Simulation summary

tetragonal Li$_2$PtF$_6$ (P4$_2$/mnm, tetragonal) was studied in mBJ, where its theoretical E$_g$ equals 3.98 eV.